Simulation summary

| formula | symmetry | functional | correction by AFQMC to the cohesive energy [eV per atom] |
|---|---|---|---|
| NaLiCdO$_2$ | #156 | AFQMC on cohesion (against r2SCAN) | 0.02 |
| Ag$_2$CdSiTe$_4$ | #121 | AFQMC on cohesion (against r2SCAN) | 0.06 |